Calculated properties

the reaction TiI* + H* → Ti* + HI* on Al-terminated Al3Ti(110) was studied in RPBE//rev-vdW-DF2 (remark: a lower minimum lies just before the saddle; the top lies below the separated reactants or products), where its activation barrier from the separately adsorbed reactants equals 2.13 eV.
Within PBEsol ΔSCF on HSE06 geometries, an N atom (bonded to 1 H at 1.01 Å and 2 Si at 1.70 to 1.74 Å; 5.1 Å from the defect's centre; 2.9 Å into the amorphous Si3N4 from the interface) at an N vacancy (charge -3; 5.8 Å into the amorphous Si3N4 from the interface) in a stack of SiO₂ with an underlying Si₃N₄ layer (remark: atoms' shifts narrowly missed their lab check; one small model of the interface; atoms move off their sites) is found to have a core-level N 1s binding-energy shift (relative to the same atom without the defect) of -0.65 eV, an initial-state part of the N 1s shift (relative to the same atom without the defect) of -0.58 eV and a final-state (screening) part of the N 1s shift (relative to the same atom without the defect) of -0.07 eV.
Within DFT (r2SCAN), an O atom (bonded to 1 Ga and 3 Zn at 1.84 to 2.14 Å) in amorphous InGaZnO4 of low density (5.53 g/cm³) (defect-free, quenched sample 4) (remark: such values missed their lab check; a learned potential made the glass) is found to have a quadrupole coupling C_Q of ¹⁷O of -4.16 MHz and a field-gradient asymmetry η of 0.54.
6-atom Ti nucleus on a W(110) substrate (most stable configuration found, no reaction with the surface) was studied in r2SCAN+rVV10 (remark: this method missed its lab check), where its binding energy per atom against isolated adatoms (positive if bound) equals 0.21 eV, its energy to detach one atom as an isolated adatom equals 0.35 eV, its energy per atom relative to the bulk metal equals -0.47 eV, its binding energy per atom against free atoms (positive if bound) equals 5.35 eV, its energy to split into adsorbed clusters of 4 and 2 atoms equals 0.57 eV and its energy to split into adsorbed clusters of 3 and 3 atoms equals 0.58 eV.
a lone Ir atom on unsupported monolayer 1H-MoS₂ with one S vacancy on the upper face, under 6% in-plane biaxial tension was studied in HSE06+rVV10 on r2SCAN+rVV10 geometries (remark: the same calculation in r2SCAN+rVV10 missed its lab check), where its binding energy (at its deepest site, against the free atom, positive if bound) equals 5.48 eV and its energy relative to the free atom (at the transition state for passing through) equals -5.22 eV.
Ti(OEt)4 adsorbed on bare C54-TiSi2(001) (coverage 0.64 per nm², intact) was studied in rev-vdW-DF2 (remark: the thin slab distorts; the surface is metastable, as it has a lower form), where its shortest bond from adsorbate O to surface Ti equals 1.95 Å.
gaseous MoF5(NCO) (name: pentafluoro(isocyanato)molybdenum) was studied in ωB97M-V//ωB97X-D3(BJ) (remark: a structure keeps a stray imaginary mode), where its Mo 4d share of the extra electron's orbital in the relaxed anion equals 61 %, its F 2p share of the extra electron's orbital in the relaxed anion equals 22 %, its N 2p share of the extra electron's orbital in the relaxed anion equals 5 %, its share of the extra electron's orbital in the relaxed anion that lies outside the free atoms' occupied shells equals 6 % and its root-mean-square radius of the extra electron's orbital in the relaxed anion equals 1.6 Å.
gaseous SiCpH2⁻ (singlet, rearranged, anion of: (cyclopentadienyl)dihydridosilicon) was studied in ωB97X-D3(BJ), where its shortest Si-C distance equals 2.071 Å and its shortest Si-H distance equals 1.547 Å.
Within rev-vdW-DF2, CC(O)CHC(CF₃)O* → CHC(CF₃)O* + CCO* on Ru(0001) (remark: not checked against measurements) is found to have a reaction energy (each species adsorbed separately) of -0.41 eV.
Within rev-vdW-DF2, one Pt atom on a free-standing 1H-TaS₂ sheet with an isolated Ta vacancy (remark: not checked against measurements; leaving the opening costs more) is found to have a barrier to pass through the sheet from where it lands of 0.17 eV and a barrier to pass through the sheet from its deepest site of 0.40 eV.
Within r2SCAN+rVV10, the band of the rock of NH2 bonded to Al (mixed with the Al-N stretch of NH2 bonded to Al; motion of the slab's own bonds; 4 modes per cell) at the reacting site before the step N-H* + Hf(NEtMe)4 → N-Hf(NEtMe)3* + HNEtMe on AlN(101̄0) passivated with one NH₂ group on every outermost Al and one H atom on every outermost N (cell area 0.9 nm²) (remark: less sure, as it couples to atoms that were held) is found to have a share of the named motion in the band of 54 %.
the gas-phase reaction WCl6 + H2O → WCl5(OH) + HCl was studied in ωB97M(2)//PBE0-D3(BJ) (remark: not checked against measurements), where its reaction enthalpy at 298 K equals -12.9 kJ/mol.
Within r2SCAN+rVV10 on rescaled rev-vdW-DF2 geometries, subsurface interstitial P under the Si-terminated CoSi2(111) surface (2.0 P atoms/nm², most stable site 2.58 to 5.16 Å deep) (remark: the same calculation in rev-vdW-DF2 missed its lab check on pure metals; the thin clean slab is slightly more stable with its upper planes slid; metastable, as a structure with a displaced host atom lies over 1 eV lower) is found to have an absorption energy (P taken from gaseous PH3 minus 3/2 H2, negative if exothermic) of 3.02 eV and an energy relative to P on the surface of 3.57 eV.
Al in place of one Si atom in the top plane of the Si/Ti-terminated TiSi(210) surface (axes b < c < a) was studied in RPBE on rescaled rev-vdW-DF2 geometries (remark: the same calculation in rev-vdW-DF2 missed its lab check on pure metals), where its substitution energy (Al taken from solid Al, Si returned to solid Si) equals 1.06 eV and its segregation energy (from the like site 5.0 Å deep, negative if this site is favored) equals 0.17 eV.
The etch reaction SrF2(s) + pyridine(g) → SrF2(py)(g) (py = pyridine) of bulk SrF2 (Fm-3m) was studied in HSE06-D3(BJ)//r2SCAN+rVV10 (remark: only r2SCAN+rVV10 has a lab check's verdict), where its overall reaction energy per atom removed equals 3.62 eV.
loss of neutral SiH₃O on electron ionization of gas-phase Zn(OSiH₃) to leave Zn⁺ and 2 free electrons was studied in CCSD(T)//ωB97X-D3(BJ) (remark: not checked against measurements), where its thermochemical threshold energy at 0 K equals 11.59 eV.